DFT results

LaRu2Ge2 (space group I4/mmm), +1% biaxial strain in the (110) plane
functional: SCAN
N(E) within ~0.2 eV of E<sub>F</sub>: 0.439 states/eV per atom